First-principles data

compound; symmetry; system; functional; N(E) within ~0.2 eV of E_F [states/eV per atom]; electron spin polarization in an energy window around E_F [%]; max. atomic spin moment m_s [Bohr magnetons]
trigonal Co₂Al (112̄0) surface; P3̄m1, No. 164; 5.9 Å film; PBEsol; 1.101; -52.83; 1.814